{"compound": "NbWCo4 intermetallic", "space_group": "P-6m2, No. 187", "system": "+2.4% [0001]/[1-100] shear strain", "method": "r²SCAN", "D(E) averaged from about 0.4 eV below to about 0.4 eV above EF [states/eV per atom]": 1.407, "total energy per atom referenced to zero strain [meV/atom]": 2.063, "tangential stress [GPa]": 2.281}
{"compound": "beta′-TaRu", "system": "initial symmetry P4/mmm", "method": "TPSS", "remark": "doubtful: it includes the strain energy of another functional's geometry", "enthalpy of formation [eV per atom]": -0.30}